Calculated properties

According to DFT (r2SCAN), tetragonal MnPdPtZn in I-4m2 has a states at the Fermi level of 0.16 per eV per atom.

According to r²SCAN+rVV10, Ni5PdSe12 in C2/m has a states at the Fermi level of 0.40 per eV per atom.

According to DFT (r2SCAN), tetragonal Hf3TiZn2 in P4mm has a states at the Fermi level of 0.76 per eV per atom.

According to DFT (r2SCAN), Zr2Pd3Au3 in R32 has a states at the Fermi level of 0.36 per eV per atom.

According to DFT (r2SCAN), monoclinic Na2MgIrO4 in P2/m has a states at the Fermi level of 0.29 per eV per atom.

According to DFT (r2SCAN), monoclinic Ti4ZnSn in C2/m has a states at the Fermi level of 0.49 per eV per atom.

At the DFT (r2SCAN) level, orthorhombic ScMg2Pt in Cmcm shows a states at the Fermi level of 0.50 per eV per atom.

According to DFT (r2SCAN), orthorhombic La3RuGa in Pnma has a states at the Fermi level of 0.62 per eV per atom.